Computed values

Task: estimate the PBEsol result for YMnSi (Pnma).
Answer: mean density of states in a window of roughly ±0.4 eV centred on E_F 0.833 states/eV per atom and maximum local spin moment 2.748 Bohr magnetons

Q: What does r2SCAN give for Br substituting for Se (site 3 of 5) in Cd7ZnSe5Te3 (P3m1) (1 in 15)?
A: The unit-cell parameter a is 4.435 Å, the unit-cell edge length c is 28.93 Å, the mean dopant-site bond length (CN = 4) is 2.934 Å and the ΔV_atom/V_atom is 1.344 %.

Task: estimate the r2SCAN result for S substituting for Se in Pd2Se3 (R-3c) (1 in 24).
Answer: energy of substitution 0.09 eV

Q: What does PBEsol give for the V_As^0 defect (8-fold site) in Ca6As3O2 (I4/mmm) (33-atom cell, μ_i = μ_i(pure element))?
A: The energy of formation is 1.12 eV.

Q: What does LDA give for a (10-10)-oriented Zr3RuRh2 surface (P-3m1) (film thickness 4.0 Å)?
A: The mean density of states in a window of roughly ±0.2 eV centred on E_F is 0.892 states/eV per atom.

Task: estimate the r2SCAN result for CsTiTeSe (Cc) (remark: doubtful).
Answer: hole conductivity effective mass (directional harmonic mean) 4.251 m_0

Q: What does HSE06 give for a (100)-oriented ZrNi5B2 surface (Immm) (film thickness 6.7 Å)?
A: The calculated electronic band gap is 0.00 eV.

Q: What does r2SCAN give for the Zn_Ni^0 defect (11-fold site) in ZrNi5Zn7 (C2) (calculated in a cell of 26 atoms)?
A: The mean outward relaxation of the nearest neighbours around the defect is 0.043 Å and the max. displacement of host atoms is 0.134 Å.

Q: What does r2SCAN give for Sc6As5Se (C2/m)?
A: The unit-cell parameter a is 6.702 Å, the unit-cell edge length b is 11.61 Å, the unit-cell edge length c is 6.703 Å, the density is 4.886 g/cc, the mean nearest-neighbour (NN) spacing is 2.710 Å and the angle β between the conventional lattice vectors a and c is 109.5 °.

Q: What does PBEsol give for the V_Co^0 defect (14-fold site) in Ti2Co4Al3 (P-3m1) (36-atom cell, μ_i = μ_i(pure element))?
A: The energy of formation is 0.77 eV.

Q: What does HSE06 give for a (11-20)-oriented NiAl5 surface (P-3m1) (film thickness 4.2 Å)?
A: The vacuum work function is 4.41 eV.

Q: What does PBEsol give for the Sn_V defect (8-fold site) in V3Mn4Si (R-3m) (1 in every 12 substituted)?
A: The unit-cell parameter a is 4.009 Å, the unit-cell edge length c is 19.72 Å, the mean dopant-site bond length (CN = 8) is 2.543 Å and the ΔV_atom/V_atom is 1.944 %.

Q: What does PET-OMat-S (machine-learned potential) give for a (010)-oriented SrMgAu surface (Pnma) (film thickness 4.5 Å)?
A: The specific surface energy is 0.48 J m-2.

Q: What does BEEF-vdW give for the Ti_Hf defect (site 1 of 2) in Hf2ZrVSe8 (P2/m) (1 in every 4 substituted)?
A: The mean density of states in a window of roughly ±0.4 eV centred on E_F is 0.288 states/eV per atom, the spin polarisation of the electronic states near the Fermi level is 55.92 %, the net spin magnetisation per cell is 2.166 Bohr magnetons and the maximum local spin moment is 1.324 Bohr magnetons.

Task: estimate the HSE06 result for N substituting for O (site 2 of 3) in BaSn2O3 (Pca21) (1 in 12) (remark: doubtful).
Answer: calculated electronic gap between occupied and empty levels 0.441 eV

Q: What does r2SCAN give for a vanadium substitutional on tin in a sheet of Hf2SnSe6 (1 in every 4 substituted)?
A: The net spin magnetisation per cell is 1 Bohr magnetons and the maximum local spin moment is 1.172 Bohr magnetons.

Q: What does PBEsol+DMFT give for CoNi7 (Fm-3m)?
A: The maximum long-time d-shell magnetic moment in the paramagnetic phase is 1.372 Bohr magnetons and the max. d-shell μ_inst is 1.790 Bohr magnetons.

Q: What does r²SCAN+rVV10+SOC give for the In_W defect in WB (C2/c) (1 in every 14 substituted)?
A: The mean density of states in a window of roughly ±0.4 eV centred on E_F is 0.354 states/eV per atom.

Task: estimate the HSE06 result for Ca2Ni3ZnSi4 (C222).
Answer: mean density of states in a window of roughly ±0.4 eV centred on E_F 0.329 states/eV per atom

Q: What does HISS give for a (010)-oriented Co2P2O7 surface (P21/c) (film thickness 9.7 Å) (remark: not the ground state)?
A: The electron affinity χ is 2.59 eV.

Task: estimate the LDA result for Au4In5Sn3 (Fmm2).
Answer: mean density of states in a window of roughly ±0.4 eV centred on E_F 0.362 states/eV per atom

Q: What does r2SCAN give for the V_Al^0 defect in Fe4AlSi3 (P4/mmm) (32-atom cell, μ_i = μ_i(pure element))?
A: The energy of formation is 3.04 eV.

Task: estimate the r2SCAN result for TiNb2Sb (P42/mmc).
Answer: mean density of states in a window of roughly ±0.4 eV centred on E_F 1.013 states/eV per atom

Q: What does MS2 give for SnPb3 (I-42d)?
A: The heat of formation is 0.08 eV per atom.

Q: What does r2SCAN give for the P_C defect in Hf2PbC (P63/mmc) (1 in every 8 substituted) (remark: doubtful)?
A: The energy of substitution is 0.51 eV.

Task: estimate the HSE06 result for the Br_Se defect in RuAsSe (P21/c) (1 in every 12 substituted).
Answer: calculated largest energy gap near the Fermi level 0.814 eV, calculated electronic gap between occupied and empty levels 0.814 eV, net spin magnetisation per cell 1 Bohr magnetons and maximum local spin moment 0.369 Bohr magnetons

Q: What does PBEsol+D3(BJ) give for the V_Ba^0 defect in Ba2AgO6I (R-3) (40-atom cell, μ_i = μ_i(pure element)) (remark: doubtful: it includes the strain energy of another functional's geometry)?
A: The energy of formation is 9.08 eV.

Q: What does PET-OMat-S (machine-learned potential) give for PtNi2B (Cmcm)?
A: The heat of formation is -0.25 eV per atom.

Q: What does r2SCAN give for the Ge_C defect (site 4 of 8) in Ta4MoSi3C8 (P3m1) (1 in every 24 substituted)?
A: The energy of substitution is 0.61 eV.

Q: What does HSE03 give for S substituting for O (site 7 of 9) in La2YLu3O9 (P3m1) (2.78% S)?
A: The calculated largest energy gap near the Fermi level is 4.645 eV and the calculated electronic gap between occupied and empty levels is 4.645 eV.

Q: What does r2SCAN give for the Nb_W^0 defect in NbW (P4/nmm) (calculated in a cell of 32 atoms)?
A: The mean outward relaxation of the nearest neighbours around the defect is 0.018 Å and the max. displacement of host atoms is 0.020 Å.

Task: estimate the r2SCAN result for MgCo6Zn6 (Immm).
Answer: mean density of states in a window of roughly ±0.4 eV centred on E_F 0.447 states/eV per atom, spin polarisation of the electronic states near the Fermi level -25.36 % and maximum local spin moment 1.659 Bohr magnetons